DFT results

DFT (LDA) predicts that Ga-doped polar orthorhombic Hf0.5Zr0.5O2 (Pca2₁) with Ga on 12.5% of cation sites and charge-compensating vacancies on 3.12% of O sites (Hf14Zr14Ga4O62 SQS (one configuration), (001) film strained biaxially by -2%, collective polarization reversal, anions crossing the cation planes, Pbcm-mediated) (remark: not checked against measurements; includes an atom's hop to another site) has a ferroelectric switching barrier of 110.6 meV per formula unit, an energy of the switched state referenced to the as-built state, dopants staying on the same sites of 18.9 meV per formula unit and a P_s = ΔP/2 along the c axis of 75.8 μC cm⁻². HSE06 on r2SCAN+rVV10 geometries predicts that the polar Pca2₁ phase of HfO2 with 12.5 cat.% Y and compensating vacancies on 3.12% of O sites, the Y filling adjacent cation planes perpendicular to b in turn (unstressed, Hf28Y4O62 simulation cell, polarization switching of 32 f.u. along the lowest unconstrained path identified) (remark: not checked against measurements) has a ferroelectric switching barrier of 40.3 meV per formula unit. DFT-PBEsol gives wurtzite GaN alloyed with Gd at 33.3% of the cation sites ((0001) layer, +1% biaxial strain, one quasi-random Ga32Gd16N48 structure, lowest polarization-inversion path found with no constraint on the path, 48 formula units) (remark: not checked against measurements) a ferroelectric switching barrier of 48.0 meV per formula unit. HSE06 on r2SCAN+rVV10 geometries gives polar orthorhombic (Pca21) Hf0.5Zr0.5O2 with Ca on 6.25% of the cation sites and compensating vacancies on 3.12% of the O sites ((001) film at -2% biaxial strain, one quasi-random Hf15Zr15Ca2O62 cell, uniform polarization reversal with the polar and spacer layers swapping roles) (remark: not checked against measurements) a ferroelectric switching barrier of 61.3 meV per formula unit. DFT-r2SCAN gives wurtzite GaN with Mg on 8.33% of the cation sites and Zr on 8.33% of the cation sites ((0001) film at 0% biaxial strain, one quasi-random Ga40Mg4Zr4N48 cell, lowest unconstrained path found for polarization reversal in 48 formula units) (remark: not checked against measurements) a ferroelectric switching barrier of 97.8 meV per formula unit. DFT-PBEsol predicts that Ba-doped polar orthorhombic HfO2 (Pca2₁) with Ba on 6.25% of cation sites and charge-compensating vacancies on 3.12% of O sites ((001) layer, +2% biaxial strain, one quasi-random Hf30Ba2O62 structure, lowest polarization-inversion path found with no constraint on the path, 32 formula units) (remark: not checked against measurements) has a ferroelectric switching barrier of 25.1 meV per formula unit. DFT-PBEsol predicts that wurtzite GaN alloyed with Ca and Ti at 8.33% and 8.33% of the cation sites, respectively ((0001) layer, +2% biaxial strain, one quasi-random Ga40Ca4Ti4N48 structure, lowest polarization-inversion path found with no constraint on the path, 48 formula units) (remark: not checked against measurements) has a ferroelectric switching barrier of 77.4 meV per formula unit. r2SCAN+rVV10 predicts that polar orthorhombic (Pca21) HfO2 with Ca on 6.25% of the cation sites and Ta on 12.5% of the cation sites (stress-free, one quasi-random Hf26Ta4Ca2O64 cell, uniform polarization reversal through the tetragonal structure) (remark: not checked against measurements) has a ferroelectric switching barrier of 68.9 meV per formula unit, an energy of the switched state referenced to the as-built state, dopants staying on the same sites of -14.8 meV per formula unit and a P_s = ΔP/2 along the c axis of 53.3 μC cm⁻². DFT-r2SCAN predicts that wurtzite GaN alloyed with Cr at 4.17% of the cation sites (stress-free, one Ga46Cr2N48 SQS, homogeneous ferroelectric reversal along the path through the layered-hexagonal nonpolar reference) (remark: not checked against measurements) has a ferroelectric switching barrier of 452.5 meV per formula unit and an energy of the switched state referenced to the as-built state, dopants staying on the same sites of 0.0 meV per formula unit. HSE06 on r2SCAN+rVV10 geometries gives wurtzite Zn0.67Mg0.33O with Ti on 4.17% of the cation sites and compensating vacancies on 4.17% of the cation sites (stress-free, one quasi-random Zn28Mg16Ti2O48 cell, uniform polarization reversal through the layered hexagonal structure) (remark: not checked against measurements) a ferroelectric switching barrier of 18.9 meV per formula unit. DFT-r2SCAN predicts that wurtzite GaN alloyed with Mg and Ge at 25% and 25% of the cation sites, respectively (zero stress, single Ga24Mg12Ge12N48 SQS, lowest-energy unconstrained switching path found, 48 f.u. reversed) (remark: not checked against measurements) has a ferroelectric switching barrier of 101.1 meV per formula unit. DFT-r2SCAN predicts that wurtzite-structure ZnO with 8.33% cation-site occupancy by indium and 4.17% charge-compensating metal-site vacancies (stress-free, one Zn42In4O48 SQS, homogeneous ferroelectric reversal along the path through the layered-hexagonal nonpolar reference) (remark: not checked against measurements) has a ferroelectric switching barrier of 76.9 meV per formula unit, an energy of the switched state referenced to the as-built state, dopants staying on the same sites of -4.7 meV per formula unit and a P_s = ΔP/2 along the c axis of 77.5 μC cm⁻². DFT-PBEsol predicts that polar orthorhombic (Pca21) ZrO2 ((101) film at -2% biaxial strain, uniform polarization reversal through the tetragonal structure) (remark: not checked against measurements) has a ferroelectric switching barrier of 42.3 meV per formula unit and a P_s = ΔP/2 along the c axis of 59.1 μC cm⁻². r2SCAN+rVV10 gives wurtzite AlN alloyed with Y at 33.3% of the cation sites ((0001) layer, +1% biaxial strain, one quasi-random Al32Y16N48 structure, lowest polarization-inversion path found with no constraint on the path, 48 formula units) (remark: not checked against measurements) a ferroelectric switching barrier of 29.7 meV per formula unit. DFT-PBEsol gives Eu-doped polar orthorhombic Hf0.5Zr0.5O2 (Pca2₁) with Eu on 6.25% of cation sites and charge-compensating vacancies on 1.56% of O sites (no applied stress, one quasirandom Hf15Zr15Eu2O63 supercell, single-domain homogeneous reversal, Pbcm-mediated, O crossing from one side of the cation planes to the other) (remark: not checked against measurements) a ferroelectric switching barrier of 143.2 meV per formula unit, an energy of the switched state referenced to the as-built state, dopants staying on the same sites of 3.9 meV per formula unit and a P_s = ΔP/2 along the c axis of 66.1 μC cm⁻². HSE06 on r2SCAN+rVV10 geometries gives polar orthorhombic (Pca21) HfO2 with Mg on 3.12% of the cation sites and Mo on 3.12% of the cation sites (stress-free, one quasi-random Hf30MgMoO64 cell, uniform polarization reversal with oxygen crossing the cation planes, through Pbcm) (remark: not checked against measurements) a ferroelectric switching barrier of 189.1 meV per formula unit. HSE06 on r2SCAN+rVV10 geometries predicts that wurtzite Al0.67Sc0.33N alloyed with Y at 16.7% of the cation sites ((0001) layer, -2% biaxial strain, one quasi-random Al24Sc16Y8N48 structure, lowest polarization-inversion path found with no constraint on the path, 48 formula units) (remark: not checked against measurements) has a ferroelectric switching barrier of 51.3 meV per formula unit. r2SCAN+rVV10 gives wurtzite ZnO alloyed with Ca at 8.33% of the cation sites (film orientation (0001), biaxial strain 0%, one Zn44Ca4O48 SQS, switching path: uniform, via layered hexagonal) (remark: not checked against measurements) a ferroelectric switching barrier of 219.2 meV per formula unit, an energy of the switched state referenced to the as-built state, dopants staying on the same sites of 0.0 meV per formula unit and a P_s = ΔP/2 along the c axis of 80.7 μC cm⁻². r2SCAN+rVV10 gives polar o-Hf0.5Zr0.5O2 co-doped on the cation sublattice with Mg (3.12%) and Ta (6.25%) (no applied stress, one quasirandom Zr15Hf14Ta2MgO64 supercell, single-domain homogeneous reversal, Pbcm-mediated, O crossing from one side of the cation planes to the other) (remark: not checked against measurements) a ferroelectric switching barrier of 144.3 meV per formula unit, an energy of the switched state referenced to the as-built state, dopants staying on the same sites of -1.3 meV per formula unit and a P_s = ΔP/2 along the c axis of 68.1 μC cm⁻². DFT (LDA) predicts that wurtzite AlN alloyed with Ca and Ti at 16.7% and 16.7% of the cation sites, respectively (film orientation (0001), biaxial strain 0%, one Al32Ca8Ti8N48 SQS, switching path: uniform, via layered hexagonal) (remark: not checked against measurements) has a ferroelectric switching barrier of 285.9 meV per formula unit, an energy of the switched state referenced to the as-built state, dopants staying on the same sites of -5.8 meV per formula unit and a P_s = ΔP/2 along the c axis of 119.0 μC cm⁻². HSE06 on r2SCAN+rVV10 geometries gives polar orthorhombic (Pca21) HfO2 with La on 3.12% of the cation sites and H on 1.56% of the anion sites (stress-free cell, one SQS of composition Hf31LaO63H, uniform +P to -P reversal, polar ↔ spacer layers) (remark: not checked against measurements; may be too low, as this method's own top may lie elsewhere; another path to the same state is lower) a ferroelectric switching barrier of 49.1 meV per formula unit. r2SCAN+rVV10 gives ZnS (wurtzite) (stress-free, lowest unconstrained path found for polarization reversal in 48 formula units) (remark: not checked against measurements) a ferroelectric switching barrier of 87.8 meV per formula unit. DFT-r2SCAN gives wurtzite AlN alloyed with Zn and Zr at 16.7% and 16.7% of the cation sites, respectively ((0001) layer, +1% biaxial strain, one quasi-random Al32Zn8Zr8N48 structure, lowest polarization-inversion path found with no constraint on the path, 48 formula units) (remark: not checked against measurements) a ferroelectric switching barrier of 65.7 meV per formula unit. DFT-PBEsol gives wurtzite GaN with In on 16.7% of the cation sites ((0001) film at +2% biaxial strain, one quasi-random Ga40In8N48 cell, uniform polarization reversal through the layered hexagonal structure) (remark: not checked against measurements) a ferroelectric switching barrier of 438.1 meV per formula unit, an energy of the switched state referenced to the as-built state, dopants staying on the same sites of 0.0 meV per formula unit and a P_s = ΔP/2 along the c axis of 121.1 μC cm⁻².